Computed values

When a free-standing (001) slab of polar orthorhombic (Pca21) HfO$_2$ with 6 cation layers (polar axis c, 1×2 cell, with 2 × (OH⁻ added on the positive face and H⁺ added on the negative face), doped with 1 La for Hf and 1 interstitial H per 52 Å² cell, dopants in the middle layers) is calculated with one-shot HSE06 on r2SCAN+rVV10 orbitals and geometries (remark: not checked against measurements; sensitive to the arrangement of H; the k-mesh can miss a band edge), the ionisation energy (polarization's positive face) is 7.67 eV, the ionisation energy (polarization's negative face) is 7.75 eV, the electron affinity (polarization's positive face) is 2.14 eV, the electron affinity (polarization's negative face) is 2.23 eV and the theoretical band gap (counting any surface states) is 5.5 eV.

We ran r2SCAN+rVV10//rev-vdW-DF2 on AlBrCl adspecies on the Al termination of Al$_3$Ta(110) (remark: the same calculation in rev-vdW-DF2 missed its lab check) and found that its formation energy (against Al(s), HBr(g), HCl(g) and H2(g)) is -3.43 eV.